{"formula": "(111) face of bare iridium", "case": "ordered monolayer of the phosphonic acid C7H9O3P (R-PO(OH)2 → RPO3H* + ½ H2, R = benzyl), 5.24 molecules/nm², 2 per cell", "xc": "r2SCAN+rVV10 on rev-vdW-DF2 geometries", "remark": "not checked against measurements", "bare-substrate work function [eV]": 5.63}
{"formula": "(111) face of bare rhodium", "case": "ordered monolayer of the carboxylic acid C12H24O2 (R-COOH → RCOO* + ½ H2, R = undecyl), 5.36 molecules/nm², 1 per cell", "xc": "optB88-vdW on rev-vdW-DF2 geometries", "remark": "not checked against measurements; noisy by about 0.05 eV", "bare-substrate work function [eV]": 5.47}